DFT results

Within PBEsol on HSE06 geometries, a substitutional vanadium impurity at the Zr site in monoclinic ZrO2 in P2_1/c, No. 14 (charge 0, spin 1/2, about C1 symmetry, nucleus: Zr with 7 O at 2.07 to 2.28 Å, 3.31 Å from the atom with the most spin) (remark: not checked against measurements) is found to have a quadrupole coupling eQVzz/h of ⁹¹Zr of -29.4 MHz.